Q: What does r²SCAN give for orthorhombic calcium magnesium arsenide Ca<sub>2</sub>MgAs<sub>2</sub> in Cmc2<sub>1</sub> (carriers: electrons, per-atom: 0.05)?
A: The superconducting temperature with 0.05 electrons per atom in r2SCAN is 0.0 K, the superconducting temperature by anisotropic theory with 0.05 electrons per atom in r2SCAN is 0.0 K, the electron-phonon coupling λ with 0.05 electrons per atom in r2SCAN is 0.24 and the logarithmic mean energy of the phonons that couple with 0.05 electrons per atom in r2SCAN is 15.9 meV.

Q: What does r²SCAN give for hexagonal MoWSe<sub>2</sub>S<sub>2</sub> in P-6m2 (carriers: electrons, per-atom: 0.05)?
A: The superconducting temperature with 0.05 electrons per atom in r2SCAN is 15.2 K, the superconducting temperature by anisotropic theory with 0.05 electrons per atom in r2SCAN is 15.1 K, the electron-phonon coupling λ with 0.05 electrons per atom in r2SCAN is 1.55 and the logarithmic mean energy of the phonons that couple with 0.05 electrons per atom in r2SCAN is 10.3 meV.